DFT results

When an O atom (of a hydroxyl; neighbours Zn at 1.96 Å (which has 5 O), Zn at 2.10 Å (4 O), In at 2.25 Å (5 O); H at 0.978 Å; 0.98 Å from the defect) at interstitial H (charge -1; as a hydroxyl; nearest metals Zn at 2.4 Å, In at 2.6 Å, In at 2.6 Å, Zn at 2.8 Å and In at 3.2 Å) in amorphous InGaZnO4 is calculated with LAK ΔSCF on r2SCAN geometries (remark: a learned potential made the glass; it may ionize in a larger cell; metals trap two of the electrons, and in HSE06 such forms are almost never as stable as charge +1; includes a lasting rearrangement of the glass; without the cell's charged background, about 0.2 eV higher per unit of positive charge), the O 1s XPS binding energy shift vs. the mean over O atoms in the defect-free film is 1.43 eV.